Relaxed structures from a DFT study of vanadium (V, which isn't a vacancy) on Ga's site in GaP (F-43m)

They can include metastable forms and reference structures, such as a clean host or a free molecule. Learned potentials proposed many of the starting structures, and made any amorphous part.

A periodic cell (Ga127P128V, charge -1, net moment 3 μB), relaxed in DD-r2SCAN (10.7% exact exchange):
256
Lattice="-10.8878 10.8878 10.8878 10.8878 -10.8878 10.8878 10.8878 10.8878 -10.8878" pbc="T T T"
P 12.216 9.513 -9.513
P 9.512 12.217 -9.512
Ga 10.901 8.16 -8.159
Ga 8.159 10.902 -8.159
P 6.806 6.806 -6.806
P 12.247 6.788 -6.787
P 9.522 9.523 -6.807
P 6.787 12.248 -6.787
Ga 10.885 10.886 -5.455
Ga 5.447 5.448 -5.447
Ga 10.891 5.435 -5.434
Ga 8.169 8.17 -5.447
Ga 13.61 8.161 -5.445
Ga 5.434 10.892 -5.434
Ga 8.16 13.611 -5.445
P 6.811 4.087 -4.086
P 12.249 4.074 -4.074
P 17.694 4.079 -4.079
P 4.086 6.811 -4.086
P 9.528 6.804 -4.082
P 6.804 9.529 -4.082
P 4.074 12.25 -4.074
Ga 5.447 2.727 -2.727
Ga 10.888 2.717 -2.717
Ga 16.34 2.713 -2.713
Ga 2.727 5.448 -2.727
Ga 8.17 5.447 -2.723
Ga 13.612 5.441 -2.719
Ga 5.446 8.17 -2.723
Ga 10.89 8.166 -2.725
Ga 2.716 10.888 -2.717
Ga 8.166 10.89 -2.725
Ga 5.44 13.612 -2.719
Ga 2.712 16.341 -2.713
P 1.476 1.476 -1.476
P 6.802 1.361 -1.361
P 12.25 1.359 -1.358
P 17.701 1.358 -1.358
P 4.115 4.116 -1.365
P 9.526 4.082 -1.359
P 14.973 4.081 -1.36
P 1.361 6.803 -1.361
P 6.818 6.819 -1.362
P 12.248 6.804 -1.36
P 4.081 9.527 -1.359
P 9.531 9.531 -1.362
P 6.804 12.249 -1.36
P 1.358 12.251 -1.358
P 4.08 14.973 -1.36
P 1.357 17.702 -1.358
V 0.088 0.089 -0.088
Ga 5.432 0.002 -0.002
Ga 10.886 0.001 -0.001
Ga 16.342 -0.002 0.003
Ga 8.162 2.722 0
Ga 13.613 2.721 0.003
Ga 19.066 2.702 0.033
Ga 2.753 2.753 -0.014
Ga 0.001 5.433 -0.002
Ga 10.887 5.444 0.001
Ga 16.33 5.443 0.004
Ga 5.462 5.463 -0.002
Ga 2.721 8.162 0
Ga 8.174 8.174 0.001
Ga 0 10.887 -0.001
Ga 5.443 10.888 0.001
Ga 2.72 13.613 0.003
Ga -0.003 16.343 0.003
Ga 5.442 16.331 0.004
Ga 2.702 19.067 0.032
P 6.799 -1.36 1.361
P 12.25 -1.357 1.357
P 17.694 -1.365 1.365
P 4.073 1.358 1.361
P 9.524 1.36 1.361
P 14.973 1.361 1.362
P 1.358 4.073 1.361
P 6.803 4.083 1.363
P 12.248 4.082 1.362
P 17.687 4.086 1.361
P -1.361 6.8 1.361
P 4.083 6.804 1.363
P 9.527 6.806 1.363
P 14.968 6.806 1.361
P 1.359 9.525 1.361
P 6.805 9.528 1.363
P 4.082 12.249 1.362
P -1.357 12.25 1.357
P 1.36 14.974 1.362
P 6.805 14.968 1.361
P -1.366 17.695 1.365
P 4.085 17.688 1.361
Ga 5.439 -2.724 2.724
Ga 10.886 -2.714 2.714
Ga 16.334 -2.718 2.718
Ga 2.702 -0.032 2.709
Ga 8.16 -0.001 2.721
Ga 13.612 0.002 2.722
Ga -0.033 2.702 2.709
Ga 5.435 2.715 2.717
Ga 10.886 2.72 2.721
Ga 16.333 2.723 2.727
Ga -2.725 5.439 2.724
Ga 2.714 5.435 2.717
Ga 8.164 5.442 2.723
Ga 13.607 5.445 2.725
Ga -0.002 8.161 2.721
Ga 5.441 8.165 2.723
Ga 10.886 8.167 2.727
Ga -2.714 10.887 2.714
Ga 2.72 10.887 2.721
Ga 8.166 10.887 2.727
Ga 0.002 13.613 2.722
Ga 5.445 13.608 2.725
Ga -2.718 16.335 2.718
Ga 2.722 16.333 2.727
P 6.804 -4.084 4.085
P 12.249 -4.069 4.069
P 4.085 -1.361 4.088
P 9.524 -1.36 4.083
P 14.97 -1.359 4.084
P 1.357 1.358 4.074
P 6.802 1.36 4.083
P 12.248 1.361 4.084
P -1.362 4.086 4.088
P 4.079 4.079 4.081
P 9.526 4.08 4.082
P 14.967 4.085 4.086
P -4.085 6.805 4.085
P 1.36 6.802 4.083
P 6.803 6.803 4.083
P 12.248 6.805 4.086
P -1.361 9.525 4.082
P 4.08 9.527 4.082
P 9.527 9.527 4.088
P 1.361 12.249 4.084
P 6.805 12.248 4.086
P -4.07 12.25 4.069
P -1.36 14.97 4.084
P 4.084 14.968 4.086
Ga 5.446 -5.448 5.448
Ga 10.889 -5.425 5.425
Ga 8.165 -2.723 5.446
Ga 13.61 -2.718 5.441
Ga 5.442 -0.004 5.445
Ga 10.886 0 5.444
Ga 2.712 2.713 5.435
Ga 8.162 2.72 5.443
Ga 13.606 2.725 5.448
Ga -5.449 5.447 5.448
Ga -0.004 5.443 5.445
Ga 5.439 5.44 5.441
Ga 10.884 5.443 5.445
Ga -2.724 8.165 5.446
Ga 2.719 8.163 5.443
Ga 8.163 8.164 5.449
Ga -5.425 10.89 5.425
Ga -0.001 10.887 5.444
Ga 5.442 10.884 5.445
Ga -2.718 13.611 5.441
Ga 2.724 13.607 5.448
Ga 13.602 8.171 5.453
Ga 8.171 13.602 5.453
P 12.252 -6.772 6.773
P 4.084 -4.085 6.808
P 9.525 -4.084 6.805
P 1.36 -1.361 6.802
P 6.805 -1.361 6.808
P 12.247 -1.361 6.806
P -1.362 1.361 6.802
P 4.08 1.36 6.803
P 9.526 1.361 6.806
P -4.086 4.085 6.808
P 1.359 4.081 6.803
P 6.802 4.08 6.803
P 12.247 4.085 6.808
P -6.809 6.807 6.809
P -1.362 6.806 6.808
P 4.08 6.802 6.803
P 9.526 6.8 6.802
P -4.085 9.525 6.805
P 1.361 9.526 6.806
P 6.8 9.527 6.802
P 12.245 9.527 6.815
P -1.362 12.247 6.806
P 4.085 12.248 6.808
P 9.526 12.246 6.815
P -6.773 12.253 6.772
Ga 10.902 -8.135 8.135
Ga -8.135 10.902 8.135
Ga 8.171 -5.453 8.174
Ga 5.445 -2.725 8.168
Ga 10.887 -2.726 8.166
Ga 2.72 -0.003 8.163
Ga 8.166 -0.001 8.168
Ga -0.003 2.721 8.163
Ga 5.44 2.719 8.164
Ga 10.885 2.725 8.167
Ga -2.725 5.445 8.168
Ga 2.719 5.441 8.164
Ga 8.16 5.445 8.165
Ga -5.453 8.171 8.174
Ga -0.002 8.167 8.168
Ga 5.445 8.161 8.165
Ga 10.855 8.179 8.186
Ga -2.726 10.888 8.166
Ga 2.725 10.885 8.167
Ga 8.178 10.856 8.186
P 9.526 -6.815 9.53
P 6.805 -4.086 9.528
P 4.082 -1.362 9.527
P 9.527 -1.363 9.528
P 1.358 1.359 9.525
P 6.804 1.361 9.527
P -1.362 4.082 9.527
P 4.074 4.074 9.526
P 9.526 4.086 9.527
P -4.086 6.805 9.528
P 1.36 6.804 9.527
P 6.787 6.788 9.528
P -6.815 9.527 9.53
P -1.364 9.527 9.528
P 4.086 9.526 9.527
P 9.512 9.513 9.559
Ga 2.72 -2.721 10.889
Ga 8.166 -2.727 10.889
Ga 0 0.001 10.889
Ga 5.443 -0.001 10.888
Ga -2.722 2.72 10.889
Ga 2.716 2.717 10.888
Ga 8.166 2.725 10.886
Ga -0.002 5.444 10.888
Ga 5.434 5.435 10.884
Ga -2.727 8.167 10.889
Ga 2.724 8.166 10.886
Ga 8.159 8.16 10.874
P 6.805 -1.363 12.248
P 4.081 1.359 12.249
P 1.359 4.082 12.249
P 6.804 4.083 12.247
P -1.364 6.806 12.248
P 4.082 6.804 12.247
P 1.359 -1.361 12.251
P -1.361 1.36 12.251
Ga 5.441 -2.723 13.611
Ga 2.721 0 13.614
Ga -0.001 2.722 13.614
Ga 5.446 2.723 13.606
Ga -2.723 5.442 13.611
Ga 2.722 5.447 13.606
P 4.083 -1.362 14.972
P 1.361 1.361 14.973
P -1.363 4.083 14.972
P 4.086 4.087 14.965
Ga 0.001 0.002 16.343
Ga 2.727 2.727 16.328

A periodic cell (Ga127P128V, net moment 2 μB), relaxed in r2SCAN:
256
Lattice="-10.9039 10.9039 10.9039 10.9039 -10.9039 10.9039 10.9039 10.9039 -10.9039" pbc="T T T"
Ga 10.904 8.172 -8.172
Ga 8.172 10.904 -8.172
P 6.814 6.815 -6.815
P 12.267 6.81 -6.81
P 9.54 9.54 -6.813
P 6.81 12.267 -6.81
Ga 5.452 5.452 -5.452
Ga 8.177 8.178 -5.451
Ga 10.902 5.449 -5.449
Ga 5.449 10.902 -5.449
P 6.814 4.089 -4.089
P 12.266 4.088 -4.087
P 4.089 6.815 -4.089
P 9.54 6.814 -4.088
P 6.814 9.54 -4.088
P 4.087 12.267 -4.087
Ga 5.452 2.726 -2.726
Ga 10.903 2.725 -2.725
Ga 16.355 2.726 -2.726
Ga 2.725 5.453 -2.726
Ga 8.177 5.452 -2.725
Ga 13.629 5.452 -2.726
Ga 5.451 8.178 -2.725
Ga 10.903 8.178 -2.726
Ga 2.725 10.904 -2.725
Ga 8.177 10.904 -2.726
Ga 5.452 13.629 -2.726
Ga 2.726 16.355 -2.726
P 1.368 1.368 -1.368
P 6.814 1.363 -1.363
P 12.267 1.363 -1.362
P 17.717 1.364 -1.363
P 4.093 4.093 -1.363
P 9.54 4.089 -1.362
P 14.992 4.089 -1.363
P 1.362 6.815 -1.363
P 6.816 6.816 -1.363
P 12.266 6.815 -1.363
P 4.088 9.541 -1.362
P 9.541 9.541 -1.363
P 1.362 12.267 -1.362
P 6.815 12.267 -1.363
P 4.089 14.992 -1.363
P 1.363 17.717 -1.363
V -0.001 0 0
Ga 5.451 0 0
Ga 10.903 0 0
Ga 16.356 0 0
Ga 2.731 2.732 0
Ga 8.177 2.726 0
Ga 13.63 2.726 0
Ga -0.001 5.452 0
Ga 5.454 5.455 0.002
Ga 10.903 5.452 0
Ga 2.725 8.178 0
Ga 8.178 8.179 0
Ga -0.001 10.904 0
Ga 5.451 10.904 0
Ga 2.725 13.63 0
Ga -0.001 16.356 0
P 1.368 -1.368 1.369
P 6.814 -1.363 1.363
P 12.267 -1.363 1.363
P 17.717 -1.364 1.364
P -1.369 1.368 1.369
P 4.09 1.364 1.364
P 9.54 1.363 1.363
P 14.992 1.363 1.363
P 1.363 4.09 1.364
P 6.815 4.089 1.364
P 12.266 4.089 1.363
P -1.363 6.815 1.363
P 4.089 6.816 1.364
P 9.541 6.815 1.363
P 1.362 9.541 1.363
P 6.815 9.541 1.363
P -1.363 12.267 1.363
P 4.088 12.267 1.363
P 1.362 14.993 1.363
P -1.364 17.717 1.364
Ga 5.452 -2.726 2.726
Ga 10.903 -2.725 2.725
Ga 16.355 -2.726 2.726
Ga 2.731 0 2.732
Ga 8.177 0 2.726
Ga 13.629 0 2.726
Ga -0.001 2.732 2.732
Ga 5.452 2.726 2.726
Ga 10.904 2.725 2.725
Ga 16.355 2.726 2.726
Ga -2.726 5.453 2.726
Ga 2.726 5.453 2.726
Ga 8.178 5.452 2.726
Ga 13.629 5.452 2.726
Ga -0.001 8.178 2.726
Ga 5.452 8.178 2.726
Ga 10.903 8.178 2.726
Ga -2.726 10.904 2.725
Ga 2.724 10.904 2.725
Ga 8.177 10.904 2.726
Ga -0.001 13.63 2.726
Ga 5.451 13.63 2.726
Ga -2.727 16.355 2.726
Ga 2.725 16.355 2.726
P 6.814 -4.089 4.089
P 12.266 -4.088 4.088
P 4.093 -1.363 4.094
P 9.54 -1.363 4.089
P 14.992 -1.363 4.09
P 1.363 1.364 4.09
P 6.815 1.363 4.09
P 12.266 1.363 4.089
P -1.364 4.093 4.094
P 4.088 4.089 4.089
P 9.54 4.088 4.088
P 14.992 4.089 4.089
P -4.09 6.815 4.089
P 1.363 6.816 4.09
P 6.814 6.815 4.089
P 12.267 6.814 4.088
P -1.363 9.541 4.089
P 4.087 9.541 4.088
P 9.54 9.541 4.089
P -4.088 12.267 4.088
P 1.362 12.267 4.089
P 6.814 12.267 4.088
P -1.364 14.992 4.09
P 4.088 14.993 4.089
Ga 10.902 -5.449 5.449
Ga 10.905 5.449 5.449
Ga -5.45 10.902 5.449
Ga 5.449 10.905 5.449
Ga 5.452 -5.452 5.452
Ga 2.725 -2.726 5.453
Ga 8.177 -2.726 5.452
Ga 13.629 -2.726 5.453
Ga -0.001 0 5.452
Ga 5.454 0.001 5.455
Ga 10.903 0 5.452
Ga -2.726 2.726 5.453
Ga 2.726 2.726 5.453
Ga 8.178 2.726 5.453
Ga 13.629 2.726 5.452
Ga -5.453 5.452 5.452
Ga 0.001 5.455 5.455
Ga 5.451 5.452 5.452
Ga -2.726 8.178 5.452
Ga 2.725 8.178 5.453
Ga 8.177 8.178 5.451
Ga -0.001 10.904 5.452
Ga -2.727 13.629 5.452
Ga 2.725 13.63 5.452
P 6.814 -6.815 6.815
P 12.267 -6.81 6.811
P 4.089 -4.089 6.815
P 9.54 -4.088 6.815
P 1.362 -1.363 6.815
P 6.816 -1.363 6.816
P 12.266 -1.363 6.815
P -1.363 1.363 6.815
P 4.089 1.363 6.816
P 9.541 1.363 6.815
P -4.09 4.089 6.815
P 1.363 4.089 6.816
P 6.814 4.089 6.815
P 12.267 4.088 6.815
P -6.816 6.815 6.815
P -1.364 6.816 6.816
P 4.088 6.815 6.815
P 9.54 6.81 6.811
P -4.089 9.54 6.815
P 1.362 9.541 6.815
P 6.81 9.54 6.811
P -6.811 12.267 6.811
P -1.363 12.267 6.815
P 4.088 12.267 6.815
Ga 10.903 -8.172 8.172
Ga 8.177 -5.451 8.178
Ga 5.451 -2.726 8.178
Ga 10.903 -2.726 8.178
Ga 2.725 0 8.178
Ga 8.178 0 8.179
Ga -0.001 2.726 8.178
Ga 5.452 2.726 8.179
Ga 10.903 2.726 8.178
Ga -2.726 5.452 8.178
Ga 2.725 5.452 8.179
Ga 8.177 5.451 8.178
Ga -5.452 8.178 8.178
Ga 0 8.179 8.179
Ga 5.451 8.178 8.178
Ga 10.903 8.172 8.172
Ga -8.173 10.904 8.172
Ga -2.727 10.904 8.178
Ga 2.726 10.904 8.178
Ga 8.172 10.904 8.172
P 9.54 -6.814 9.54
P 6.814 -4.088 9.541
P 4.088 -1.363 9.541
P 9.541 -1.363 9.541
P 1.362 1.363 9.541
P 6.815 1.363 9.541
P -1.363 4.089 9.541
P 4.087 4.088 9.541
P 9.54 4.089 9.541
P -4.089 6.814 9.541
P 1.362 6.815 9.541
P 6.81 6.81 9.541
P -6.814 9.54 9.54
P -1.364 9.541 9.541
P 4.088 9.541 9.541
P 9.535 9.536 9.536
Ga 8.172 -8.172 10.904
Ga 5.449 -5.449 10.903
Ga 2.725 -2.725 10.904
Ga 8.177 -2.726 10.904
Ga -0.001 0 10.904
Ga 5.451 0 10.904
Ga -2.726 2.725 10.904
Ga 2.725 2.725 10.904
Ga 8.177 2.726 10.904
Ga -5.45 5.449 10.903
Ga 5.449 5.449 10.905
Ga -0.001 5.452 10.904
Ga -8.173 8.172 10.904
Ga -2.727 8.178 10.904
Ga 2.726 8.178 10.904
Ga 8.172 8.172 10.904
P 6.81 -6.81 12.267
P 4.087 -4.088 12.267
P 1.362 -1.363 12.267
P 6.815 -1.363 12.267
P -1.363 1.363 12.267
P 4.088 1.363 12.267
P -4.088 4.088 12.267
P 1.362 4.089 12.267
P 6.814 4.088 12.267
P -6.811 6.811 12.267
P -1.364 6.815 12.267
P 4.088 6.814 12.267
Ga 5.452 -2.726 13.63
Ga 2.725 0 13.63
Ga -0.001 2.726 13.63
Ga 5.451 2.726 13.63
Ga -2.727 5.452 13.63
Ga 2.725 5.452 13.63
P 4.089 -1.363 14.992
P 1.362 1.363 14.993
P -1.364 4.089 14.992
P 4.088 4.089 14.993
Ga 2.726 -2.726 16.355
Ga -0.001 0 16.356
Ga -2.727 2.726 16.355
Ga 2.725 2.726 16.355
P 1.363 -1.364 17.718
P -1.364 1.364 17.718

A periodic cell (Ga127P128V, charge -1, net moment 3 μB), relaxed in r2SCAN:
256
Lattice="-10.9039 10.9039 10.9039 10.9039 -10.9039 10.9039 10.9039 10.9039 -10.9039" pbc="T T T"
P 12.223 9.538 -9.537
P 9.537 12.224 -9.537
Ga 10.917 8.174 -8.173
Ga 8.173 10.918 -8.174
P 6.816 6.817 -6.816
P 12.266 6.799 -6.798
P 9.537 9.537 -6.818
P 6.798 12.266 -6.798
Ga 5.455 5.456 -5.456
Ga 8.182 8.182 -5.455
Ga 13.63 8.173 -5.453
Ga 10.901 10.901 -5.463
Ga 8.172 13.63 -5.453
Ga 10.908 5.443 -5.443
Ga 5.442 10.909 -5.443
P 6.821 4.093 -4.092
P 12.267 4.08 -4.08
P 4.092 6.821 -4.092
P 9.542 6.815 -4.089
P 6.814 9.543 -4.089
P 4.08 12.268 -4.08
Ga 5.455 2.731 -2.731
Ga 10.904 2.721 -2.721
Ga 16.364 2.717 -2.717
Ga 13.632 5.449 -2.723
Ga 2.731 5.456 -2.731
Ga 8.182 5.455 -2.727
Ga 5.454 8.182 -2.727
Ga 10.906 8.178 -2.729
Ga 2.72 10.904 -2.721
Ga 8.178 10.906 -2.729
Ga 5.448 13.632 -2.723
Ga 2.717 16.365 -2.717
P 1.466 1.466 -1.466
P 6.812 1.364 -1.363
P 12.268 1.36 -1.36
P 17.727 1.36 -1.36
P 4.119 4.119 -1.367
P 9.54 4.088 -1.361
P 14.995 4.086 -1.361
P 1.363 6.813 -1.363
P 6.827 6.828 -1.364
P 12.267 6.814 -1.362
P 4.087 9.541 -1.361
P 9.544 9.545 -1.364
P 1.36 12.269 -1.36
P 6.814 12.267 -1.362
P 4.086 14.995 -1.361
P 1.359 17.728 -1.36
V 0.086 0.087 -0.086
Ga 5.441 0.002 -0.002
Ga 10.902 0.001 0
Ga 16.367 -0.002 0.003
Ga 8.174 2.726 0
Ga 13.633 2.725 0.003
Ga 19.098 2.704 0.03
Ga 2.754 2.755 -0.013
Ga 0.001 5.441 -0.002
Ga 16.356 5.449 0.004
Ga 5.469 5.47 -0.002
Ga 10.903 5.452 0.001
Ga 2.725 8.174 0
Ga 8.185 8.185 0.001
Ga 0 10.903 0
Ga 5.451 10.904 0.001
Ga 2.724 13.633 0.003
Ga -0.003 16.367 0.003
Ga 5.449 16.356 0.004
Ga 2.704 19.098 0.03
P 6.809 -1.362 1.363
P 12.268 -1.359 1.359
P 17.721 -1.367 1.367
P 4.079 1.361 1.362
P 9.538 1.362 1.363
P 14.996 1.363 1.364
P 1.36 4.08 1.362
P 6.813 4.089 1.365
P 12.266 4.088 1.364
P 17.716 4.089 1.363
P -1.363 6.81 1.363
P 4.089 6.814 1.365
P 9.541 6.816 1.365
P 14.99 6.815 1.363
P 1.362 9.539 1.363
P 6.815 9.541 1.365
P -1.36 12.268 1.359
P 4.088 12.267 1.364
P 1.362 14.996 1.364
P 6.814 14.991 1.363
P -1.367 17.722 1.367
P 4.088 17.717 1.363
Ga 5.446 -2.728 2.728
Ga 10.902 -2.718 2.719
Ga 16.359 -2.721 2.722
Ga 2.704 -0.03 2.71
Ga 8.172 -0.001 2.725
Ga 13.632 0.002 2.726
Ga -0.03 2.704 2.71
Ga 5.443 2.719 2.721
Ga 10.902 2.725 2.726
Ga 16.357 2.727 2.731
Ga -2.728 5.447 2.728
Ga 2.718 5.443 2.721
Ga 8.176 5.45 2.727
Ga 13.627 5.453 2.729
Ga -0.002 8.173 2.725
Ga 5.45 8.177 2.727
Ga 10.902 8.179 2.731
Ga -2.719 10.903 2.719
Ga 2.724 10.903 2.726
Ga 8.178 10.903 2.731
Ga 0.002 13.633 2.726
Ga 5.453 13.628 2.729
Ga -2.722 16.359 2.722
Ga 2.726 16.357 2.731
P 6.814 -4.09 4.09
P 12.267 -4.076 4.076
P 4.088 -1.363 4.091
P 9.538 -1.362 4.089
P 14.992 -1.361 4.09
P 1.359 1.36 4.08
P 6.812 1.362 4.089
P 12.266 1.363 4.09
P -1.363 4.089 4.091
P 4.085 4.086 4.087
P 9.54 4.087 4.089
P 14.99 4.091 4.091
P -4.091 6.814 4.09
P 1.362 6.812 4.089
P 6.813 6.814 4.09
P 12.265 6.816 4.092
P -1.363 9.539 4.089
P 4.087 9.541 4.089
P 9.541 9.542 4.095
P -4.077 12.268 4.076
P 1.363 12.267 4.09
P 6.815 12.266 4.092
P -1.362 14.993 4.09
P 4.09 14.99 4.091
Ga 10.905 -5.434 5.435
Ga 13.63 -2.722 5.449
Ga 2.717 2.717 5.443
Ga 5.447 5.448 5.449
Ga -5.435 10.906 5.435
Ga -2.722 13.631 5.449
Ga 5.454 -5.456 5.456
Ga 8.176 -2.727 5.454
Ga 5.449 -0.004 5.452
Ga 10.902 0 5.452
Ga 8.174 2.724 5.451
Ga 13.626 2.729 5.456
Ga -0.004 5.449 5.452
Ga -5.456 5.455 5.456
Ga 10.899 5.453 5.455
Ga -2.728 8.177 5.454
Ga 2.723 8.175 5.451
Ga 8.176 8.176 5.457
Ga 13.622 8.183 5.461
Ga -0.001 10.903 5.452
Ga 5.452 10.9 5.455
Ga 2.728 13.627 5.456
Ga 8.183 13.623 5.461
P 6.816 -6.818 6.819
P 12.27 -6.785 6.785
P 4.09 -4.091 6.818
P 9.539 -4.09 6.815
P 1.362 -1.363 6.812
P 6.814 -1.363 6.817
P 12.265 -1.363 6.816
P -1.364 1.363 6.812
P 4.086 1.362 6.813
P 9.539 1.363 6.816
P -4.092 4.091 6.818
P 1.361 4.086 6.813
P 6.812 4.086 6.814
P 12.265 4.091 6.818
P -6.819 6.817 6.819
P -1.364 6.815 6.817
P 4.086 6.813 6.814
P 9.54 6.813 6.815
P -4.091 9.539 6.815
P 1.362 9.54 6.816
P 6.812 9.541 6.815
P -6.785 12.271 6.785
P -1.364 12.265 6.816
P 4.091 12.266 6.818
Ga 10.917 -8.149 8.15
Ga -8.15 10.918 8.15
Ga 8.183 -5.46 8.185
Ga 5.453 -2.729 8.18
Ga 10.903 -2.729 8.178
Ga 2.724 -0.003 8.175
Ga 8.177 -0.001 8.179
Ga -0.003 2.725 8.175
Ga 5.448 2.723 8.176
Ga 10.901 2.729 8.18
Ga 2.723 5.449 8.176
Ga -2.73 5.453 8.18
Ga 8.172 5.453 8.178
Ga -5.461 8.183 8.185
Ga -0.002 8.178 8.179
Ga 5.453 8.173 8.178
Ga 10.873 8.195 8.2
Ga -2.73 10.904 8.178
Ga 2.729 10.901 8.18
Ga 8.194 10.874 8.2
P 9.541 -6.824 9.543
P 6.815 -4.092 9.542
P 4.088 -1.364 9.541
P 9.54 -1.365 9.542
P 1.36 1.36 9.539
P 6.814 1.363 9.541
P -1.364 4.088 9.541
P 4.08 4.08 9.54
P 9.54 4.092 9.541
P -4.092 6.816 9.542
P 1.362 6.814 9.541
P 6.798 6.799 9.542
P -6.825 9.542 9.543
P -1.366 9.541 9.542
P 4.092 9.54 9.541
P 9.537 9.538 9.584
Ga 2.724 -2.726 10.905
Ga 8.178 -2.731 10.905
Ga 0 0.001 10.905
Ga 5.451 -0.001 10.904
Ga -2.726 2.725 10.905
Ga 2.72 2.721 10.904
Ga 8.178 2.729 10.902
Ga 5.442 5.443 10.899
Ga -0.002 5.452 10.904
Ga -2.732 8.179 10.905
Ga 2.728 8.178 10.902
Ga 8.173 8.174 10.89
P 1.362 -1.363 12.269
P 6.815 -1.365 12.267
P -1.364 1.362 12.269
P 4.087 1.361 12.267
P 1.361 4.088 12.267
P 6.814 4.089 12.265
P -1.366 6.816 12.267
P 4.088 6.815 12.265
Ga 5.45 -2.727 13.631
Ga 2.725 0 13.633
Ga -0.001 2.726 13.633
Ga 5.454 2.727 13.626
Ga -2.728 5.45 13.631
Ga 2.726 5.455 13.626
P 4.089 -1.365 14.994
P 1.363 1.364 14.995
P -1.365 4.089 14.994
P 4.092 4.093 14.987
Ga 0.001 0.002 16.367
Ga 2.731 2.731 16.352
P 1.36 -1.362 17.728
P -1.363 1.361 17.728
